Computed values

Within PET-OMAD-S (machine-learned potential), Zr₃As₄ in I4̄3d is found to have an enthalpy of formation of -0.99 eV atom⁻¹.
V₃CuAg in Cmcm was studied in HSE06, where its enthalpy of formation equals 0.15 eV atom⁻¹.
Au₃TaS₃Te in R3m was studied in PET-MAD-S 1.6 (machine-learned potential), where its enthalpy of formation equals -0.40 eV atom⁻¹.
Within HSE06, In2GaP2As in Cm (remark: doubtful: it includes the strain energy of another functional's geometry) is found to have an enthalpy of formation of -0.38 eV atom⁻¹.